Computed values

Crystal & Symmetry & System & Method & Remark & Result \\
\hline
InAl3P3As & Cm & neutral In vacancy, 48-atom cell, from the pure elements & GGA-PBEsol & doubtful & defect formation energy 4.3 eV \\
Y5Sc4In4 & I4/m & (1 0 1) surface plane, 8.8 Å film & HSE & - & calculated band gap 0.0 eV \\
K2LiGaAs2 & Cmce & lead-for-gallium substitution, 1 in 4 & LDA & doubtful: it includes the strain energy of another functional's geometry & substitution energy 1.5 eV \\
Ag3InTiSe4 & P-43m & - & WC & - & hole mass (harmonic mean over directions) 0.607 m_e \\